Simulation summary

tetragonal Nb4N3, +0.75% uniaxial strain along [110]
functional: DFT-r2SCAN
cell length a: 4.405 angstrom
unit cell dimension c: 8.606 angstrom
crystallographic density Dx: 8.228 g cm⁻³
average nearest-neighbor distance ⟨dNN⟩: 2.174 angstrom
minimum distance from Nb to its nearest neighbors: 2.152 angstrom
largest Nb–ligand distance in the first coordination shell: 2.234 angstrom
measured: unstrained Nb4N3 (γ, I4/mmm): a = 4.386, c = 8.683 Å; unstrained NbN0.75 (alloy, γ, I4/mmm): density 8.32 g/cm³ (pycnometric)

InAlB2N4 (P3m1)
functional: DFT-HSE06
cell length a: 2.928 angstrom
unit cell dimension c: 9.874 angstrom
crystallographic density Dx: 4.971 g cm⁻³
average nearest-neighbor distance ⟨dNN⟩: 1.682 angstrom